[DFT (r2SCAN)] Ca3Fe4V6O24 (space group P-1): volume = 13.3 Å³ per atom